Calculated properties

At the r2SCAN+rVV10 level, monoclinic Ba4AsPBr2 (P2/m, monoclinic) shows a first-neighbor distance r(Ba–P) of 3.19 Å, a first-neighbor distance r(Ba–As) of 3.22 Å and a first-neighbor distance r(Ba–Br) of 3.48 Å.